First-principles data

Ti2VMn2C2 (space group I4/mmm), (112) surface by r2SCAN → electron work function 3.68 eV
Nb4BeSi (space group P4/mcc), (001) surface by r2SCAN → electron work function 4.67 eV